Ru in #194, molybdenum impurity atom on the (0001) facet, (01-19) vicinal surface, no reconstruction, A/B step alternation, avg. terrace width 10.5 Å, B step (close-packed edge, triangular microfacet), 1 Mo per 8.1 Å of step length by RPBE on rescaled PBEsol geometries (remark: not checked against measurements) -> energy gain on moving from the preferred terrace site to the preferred step site (positive if more stable at the step) 0.19 eV, shift in step-edge energy per unit length for terrace-to-step transfer of molybdenum -23 meV/Å, base-10 logarithm of the occupation of the most favourable step site relative to the most favourable terrace site (dilute Boltzmann approximation, 25 °C) 3.2, base-10 logarithm of the occupation of the most favourable step site relative to the most favourable terrace site (dilute Boltzmann approximation, 200 °C) 2.0, base-10 logarithm of the occupation of the most favourable step site relative to the most favourable terrace site (dilute Boltzmann approximation, 400 °C) 1.4
substitution step from [MoO3F(H2O)2]⁻ to [MoO2F2(OH)(H2O)]⁻ in water (HF consumed, H2O released) by ωB97M-V/SMD//B3LYP-D4 with 12 explicit outer waters (remark: not checked against measurements, and ωB97M-V/SMD's mean absolute error on binding constants is 1.8 log units) -> decadic logarithm of Keq at 25 °C 1.4, standard Gibbs free energy change for the reaction at 25 °C -7.9 kJ/mol
polar Pca2₁ phase of Hf0.5Zr0.5O2 with 9.38 cat.% Cd and compensating vacancies on 4.69% of O sites, relaxed lattice parameters and positions (zero stress), one Zr15Hf14Cd3O61 SQS, no configurational averaging by PBEsol (remark: the polar phase is strongly distorted; a more distorted form of the stress-free polar phase is lower; linear only in small fields) -> average clamped static dielectric constant 30.9, ε11^S (static, a = long axis) 23.7, static dielectric constant along b at fixed strain 29.8, κ along the polar axis c (static, fixed strain) 39.2
gas-phase dissociative ionization e⁻ + GeMeEt → GeEt⁺ + CH3 + 2 e⁻ by PBE0-D3(BJ)//ωB97X-D3(BJ) (remark: not checked against measurements) -> thermodynamic threshold energy at 0 K 9.49 eV